Calculated properties

[r²SCAN+rVV10] GeAsTe2 in P4/mmm: bulk modulus K = 61 GPa
[r²SCAN+rVV10] Mg3Se2S in P-3m1: bulk modulus K = 72 GPa
[r²SCAN] NaTl in Fd-3m: bulk modulus K = 24 GPa
[r²SCAN+D4] 2H-WTe2: bulk modulus K = 38 GPa